First-principles data

With r2SCAN meta-GGA, we obtain for P interstitial migration in zinc-blende ZnS (space group F-43m) (path: the lowest for long-range travel, charge -1) (remark: a rival form or path lies close; not checked against measurements) a lowest principal value of the migration dipole tensor, P_saddle − ⟨P_ground⟩ with the ground state averaged over its orientations (positive when it dilates the lattice) of -5.8 eV, an intermediate principal component of the activation elastic dipole, saddle point minus orientation-averaged ground state (positive if it expands the crystal) of 1.9 eV and a maximum eigenvalue of the elastic dipole difference P_saddle − ⟨Pgs⟩, with ⟨ ⟩ the average over orientations (positive = expansive) of 4.6 eV.
With DFT (PBEsol), we obtain for vanadium interstitial migration in α-quartz SiO2 (path: the lowest for long-range travel along one line, charge +2) (remark: the supercell may bias an open shell's anisotropy; not checked against measurements) a lowest principal value of the migration dipole tensor, P_saddle − ⟨P_ground⟩ with the ground state averaged over its orientations (positive when it dilates the lattice) of -2.5 eV, an intermediate principal component of the activation elastic dipole, saddle point minus orientation-averaged ground state (positive if it expands the crystal) of 1.4 eV and a maximum eigenvalue of the elastic dipole difference P_saddle − ⟨Pgs⟩, with ⟨ ⟩ the average over orientations (positive = expansive) of 2.7 eV.
With r2SCAN meta-GGA, we obtain for H migration by the interstitial mechanism in MgO (space group Fm-3m) (path: the lowest for long-range travel, charge -1) (remark: not checked against measurements) a lowest principal value of the migration dipole tensor, P_saddle − ⟨P_ground⟩ with the ground state averaged over its orientations (positive when it dilates the lattice) of -7.2 eV, an intermediate principal component of the activation elastic dipole, saddle point minus orientation-averaged ground state (positive if it expands the crystal) of 3.7 eV and a maximum eigenvalue of the elastic dipole difference P_saddle − ⟨Pgs⟩, with ⟨ ⟩ the average over orientations (positive = expansive) of 13.9 eV.
Calculations on diffusion of the B(Si)-V(Si) complex in 4H-SiC (space group P6_3mc) (path: the lowest for long-range travel within one plane, charge 0) with HSE06 hybrid DFT (remark: a rival form or path lies close; the supercell may bias an open shell's anisotropy; not checked against measurements) yield a lowest principal value of the migration dipole tensor, P_saddle − ⟨P_ground⟩ with the ground state averaged over its orientations (positive when it dilates the lattice) of 3.6 eV, an intermediate principal component of the activation elastic dipole, saddle point minus orientation-averaged ground state (positive if it expands the crystal) of 27.4 eV and a maximum eigenvalue of the elastic dipole difference P_saddle − ⟨Pgs⟩, with ⟨ ⟩ the average over orientations (positive = expansive) of 31.7 eV.